DFT results

formula  system  theory  remark  result
bare RuAl(110) surface  C atom (bonded to 3 H and Al) of intact adsorbed AlMeCl2, surface coverage 1.00 nm⁻²  RPBE ΔSCF on r2SCAN+rVV10 geometries  its lab check passed, but had no case like this; at best metastable, as a reacted form is lower  C 1s binding energy (referenced to the Fermi level, calibrated to one measured line) 283.05 eV
amorphous SiO2 surface at a coverage of 4.1 Si-CH3 groups per nm²  C atom (in C4F5; bonded to F and 2 C) of reacted hexafluorobutadiene (split into C5H3F5 (with CH3 from the slab, with no bond to the surface) and F (on Si)), surface coverage 0.69 nm⁻²  HSE06 ΔSCF on r2SCAN+rVV10 geometries  its lab check passed, but had no case like this; one small patch, and a learned potential made the glass; other products may be lower  C 1s BE (vs. E_vac of the adsorbate-free surface, one-point calibration to experiment) 293.85 eV
clean (110) surface of tungsten  C atom (bonded to H and 2 N, and to 2 W of the surface) of intact adsorbed 1,2,4-triazole, surface coverage 0.88 nm⁻²  RPBE ΔSCF on r2SCAN+rVV10 geometries  its lab check passed, but had no case like this  C 1s binding energy (referenced to the Fermi level, calibrated to one measured line) 285.97 eV
clean (0001) surface of ruthenium  C atom (in C6H18N3Sn; bonded to 3 H and N; one of 6 alike) of reacted Sn(NMe2)4 (split into C6H18N3Sn (on Ru) and C2H6N (on Ru)), surface coverage 0.99 nm⁻²  RPBE ΔSCF on r2SCAN+rVV10 geometries  its lab check passed, but had no case like this; other products may be lower  C 1s binding energy (referenced to the Fermi level, calibrated to one measured line) 285.27 eV
bare amorphous InGaZnO4  C atom (bonded to 3 H and N; C-N 1.47 Å) of intact adsorbed (3-dimethylaminopropyl)dimethylindium, coverage 0.86 per nm²  PBEsol ΔSCF on r2SCAN+rVV10 geometries  its lab check passed, but had no case like this; one small patch, and a learned potential made the glass; partly dissociated, with a bond stretched by over 18%; at best metastable, as a reacted form is lower  C 1s BE (vs. E_vac of the adsorbate-free surface, one-point calibration to experiment) 292.76 eV
AlN(0001) with 0.75 ML NH2 and 0.25 ML NH3 together capping every top Al atom  C atom (in C4HF5; bonded to 2 F and C) of reacted hexafluorobutadiene (split into C4HF5 (with H from the slab, on N) and F (with no bond to the surface)), surface coverage 1.00 nm⁻²  PBEsol ΔSCF on r2SCAN+rVV10 geometries  its lab check passed, but had no case like this; the slab has an unscreened polarization field; the slab's own field lowers the top's lines by roughly 0.55 eV against the substrate's; other products may be lower  C 1s BE (vs. E_vac of the adsorbate-free surface, one-point calibration to experiment) 293.19 eV
bare Ge(100), with buckled dimers (p(2×2))  C atom (in C6H18HfN3; bonded to 3 H and N; one of 6 alike) of the adsorbed product of the step Hf(NMe2)4 → Hf(NMe2)3* + NMe2*, coverage 0.78 per nm²  HSE06 ΔSCF on r2SCAN+rVV10 geometries  its lab check passed, but had no case like this; the product may have lower forms  C 1s BE (vs. E_vac of the adsorbate-free surface, one-point calibration to experiment) 290.63 eV
gaseous dimethyl disulfide (Me2S2)  C atom (bonded to 3 H and S; one of 2 alike), single molecule in vacuum  r2SCAN ΔSCF on r2SCAN+rVV10 geometries  -  C 1s binding energy (referenced to the vacuum level, calibrated to one measured line) 291.08 eV; ΔEB(C 1s) relative to C bound to 4 H in CH4(g) 0.24 eV; C 1s XPS shift due to initial-state effects, relative to C with 4 bonded H neighbors in CH4 vapor 1.32 eV; screening term in ΔEB(C 1s) relative to C bound to 4 H in CH4(g) -1.08 eV
clean (111) surface of copper  C atom (bonded to 4 C) of intact adsorbed tBuCOOH, surface coverage 1.14 nm⁻²  RPBE ΔSCF on r2SCAN+rVV10 geometries  its lab check passed, but had no case like this; the hole is probably overscreened in this small cell; a charge-transfer final state, so the main line may lie higher  C 1s binding energy (referenced to the Fermi level, calibrated to one measured line) 286.04 eV
H-terminated Si(110) (one H per top-layer Si atom)  C atom (in C5H9O2; bonded to H, O and 2 C) of reacted acetylacetone (enol) (turned into C5H9O2 (with H from the slab, on Si)), surface coverage 0.80 nm⁻²  r2SCAN ΔSCF on r2SCAN+rVV10 geometries  other products may be lower  C 1s BE (vs. E_vac of the adsorbate-free surface, one-point calibration to experiment) 291.12 eV
Si3N4(0001) (β phase, NH2: 6.0 nm⁻², NH: 6.0 nm⁻²)  C atom (in C4H10Al; bonded to 2 H, C and Al; one of 2 alike) of the adsorbed product of the step N-H* + AlEt3 → N-AlEt2* + C2H6, surface coverage 0.67 nm⁻²  r2SCAN ΔSCF on r2SCAN+rVV10 geometries  its lab check passed, but had no case like this; the product may have lower forms  C 1s BE (vs. E_vac of the adsorbate-free surface, one-point calibration to experiment) 286.82 eV
bare α-Al2O3(0001)  C atom (in C2H7OSi; bonded to 3 H and Si; one of 2 alike) of reacted SiMe3(OH) (split into C2H7OSi (on Al and O) and CH3 (on Al)), coverage 0.73 per nm²  PBEsol ΔSCF on r2SCAN+rVV10 geometries  its lab check passed, but had no case like this; other products may be lower  C 1s BE (vs. E_vac of the adsorbate-free surface, one-point calibration to experiment) 289.52 eV
clean (110) surface of molybdenum  C atom (bonded to H and 2 C, and to Mo of the surface) of intact adsorbed acetylacetone (enol), surface coverage 0.89 nm⁻²  PBEsol ΔSCF on r2SCAN+rVV10 geometries  its lab check passed, but had no case like this  C 1s binding energy (referenced to the Fermi level, calibrated to one measured line) 284.28 eV
gaseous ethoxytrimethylsilane (SiMe3(OEt))  C atom (bonded to 2 H, O and C), single molecule in vacuum  PBEsol ΔSCF on r2SCAN+rVV10 geometries  -  C 1s binding energy (referenced to the vacuum level, calibrated to one measured line) 292.02 eV; ΔEB(C 1s) relative to C bound to 4 H in CH4(g) 1.18 eV
gaseous dimethylamine (HNMe2)  C atom (bonded to 3 H and N; one of 2 alike), single molecule in vacuum  r2SCAN ΔSCF on r2SCAN+rVV10 geometries  -  C 1s binding energy (referenced to the vacuum level, calibrated to one measured line) 291.40 eV; ΔEB(C 1s) relative to C bound to 4 H in CH4(g) 0.56 eV; C 1s XPS shift due to initial-state effects, relative to C with 4 bonded H neighbors in CH4 vapor 0.93 eV; screening term in ΔEB(C 1s) relative to C bound to 4 H in CH4(g) -0.37 eV
pristine β-Ga2O3(010)  C atom (in C2H6N; bonded to 3 H and N; one of 2 alike) of the adsorbed product of the step SiMe3(NMe2) → SiMe3* + NMe2*, surface coverage 0.73 nm⁻²  r2SCAN ΔSCF on r2SCAN+rVV10 geometries  its lab check passed, but had no case like this; the surface is metastable, as it has a lower form; the product may have lower forms  C 1s BE (vs. E_vac of the adsorbate-free surface, one-point calibration to experiment) 291.08 eV
bare TiN(100) surface  C atom (bonded to 2 C and S) of intact adsorbed PhSH, surface coverage 0.86 nm⁻²  RPBE ΔSCF on r2SCAN+rVV10 geometries  its lab check passed, but had no case like this  C 1s binding energy (referenced to the Fermi level, calibrated to one measured line) 285.60 eV
hydroxylated anatase TiO2(001) surface (4.7 terminal OH/nm²)  C atom (in C11H24HfN3; bonded to H, 2 C and Hf; one of 5 alike) of reacted HfCp(NMe2)3 (turned into C11H24HfN3 (with H from the slab, on O)), surface coverage 0.78 nm⁻²  PBEsol ΔSCF on r2SCAN+rVV10 geometries  its lab check passed, but had no case like this; the real surface's full reconstruction is left out; other products may be lower  C 1s BE (vs. E_vac of the adsorbate-free surface, one-point calibration to experiment) 289.82 eV
clean (111) surface of rhodium  C atom (in C8H10O2Ru; bonded to O and Ru, and to Rh of the surface; one of 2 alike) of the adsorbed product of the step Ru(dmbd)(CO)3 → Ru(dmbd)(CO)2* + CO* (dmbd = 2,3-dimethylbutadiene), surface coverage 1.01 nm⁻²  PBEsol ΔSCF on r2SCAN+rVV10 geometries  its lab check passed, but had no case like this; the product may have lower forms  C 1s binding energy (referenced to the Fermi level, calibrated to one measured line) 285.62 eV
hydroxylated m-HfO2(-111) slab with 2.3 singly coordinated and 2.3 bridge-bonded OH groups per nm² of surface  C atom (in C5H7O2; bonded to H and 2 C) of reacted acetylacetone (enol) (split into C5H7O2 (on Hf) and H (on O)), surface coverage 0.76 nm⁻²  r2SCAN ΔSCF on r2SCAN+rVV10 geometries  its lab check passed, but had no case like this; other products may be lower  C 1s BE (vs. E_vac of the adsorbate-free surface, one-point calibration to experiment) 289.52 eV
distorted, bare (100) slab of cubic TaN  C atom (in C5H7O; bonded to H and 2 C) of reacted acetylacetone (enol) (split into C5H7O (on Ta) and OH (on Ta)), surface coverage 0.65 nm⁻²  RPBE ΔSCF on r2SCAN+rVV10 geometries  its lab check passed, but had no case like this; the thin slab distorts; the surface is metastable, as it has a lower form; the slab is probably too thin, so it may be 0.4 eV off; other products may be lower  C 1s binding energy (referenced to the Fermi level, calibrated to one measured line) 283.87 eV
bare NiAl(110) surface  C atom (bonded to 3 F and C) of intact adsorbed CF3COOH, surface coverage 1.08 nm⁻²  PBEsol ΔSCF on r2SCAN+rVV10 geometries  its lab check passed, but had no case like this  C 1s binding energy (referenced to the Fermi level, calibrated to one measured line) 291.28 eV
clean (111) surface of iridium  C atom (in C9H15Pt; bonded to 3 C and Pt) of the adsorbed product of the step Pt(MeCp)Me3 → C9H15Pt* + H* (Pt(MeCp)Me3 dissociates at a C-H bond of the ring's methyl), surface coverage 0.98 nm⁻²  PBEsol ΔSCF on r2SCAN+rVV10 geometries  its lab check passed, but had no case like this; the product may have lower forms  C 1s binding energy (referenced to the Fermi level, calibrated to one measured line) 285.14 eV
bare monoclinic ZrO2(-111)  C atom (bonded to 3 H and N; C-N 1.46 Å) of intact adsorbed Hf(NMe2)4, coverage 0.75 per nm²  HSE06 ΔSCF on r2SCAN+rVV10 geometries  its lab check passed, but had no case like this  C 1s BE (vs. E_vac of the adsorbate-free surface, one-point calibration to experiment) 290.72 eV